HSE06 gives La2Ti2O7 [P21] a calculated band gap of 4.48 eV. Measurements on it find a band gap of 3.8 eV (monoclinic perovskite).

optB88-vdW gives beta-GaS [P63/mmc] (+1.5% uniaxial strain along [11-20]) a calculated band gap of 1.58 eV. In the lab, unstrained GaS (P63/mmc) shows a band gap of 2.5 eV.

HISS gives MnPt2Co3 [C2/m] (+1.5% uniaxial strain along [010]) a calculated band gap of 0.00 eV.

DD-RSH-CAM gives TiCl2 [Fmm2] (+1% biaxial strain in the (010) plane, other dimensions held) a calculated band gap of 1.28 eV.